Q: What does r2SCAN+D4 give for TaWSe₄ (tantalum tungsten selenide) (P2/m)?
A: The density is 8.71 g/cm3, the decomposition energy ΔEd (compound minus competing phases) is 162 meV atom⁻¹ and the D(EF) is 0.52 per eV per atom.
Measurements on W0.50Ta0.50Se2 (alloy, CdCl2 type, R-3m) find a density of 8.999 g/cm³ (powder, X-ray density).

Task: estimate the r²SCAN result for BaSrCaH4Cl2 (P4/nmm).
Answer: formation energy -1.41 eV per atom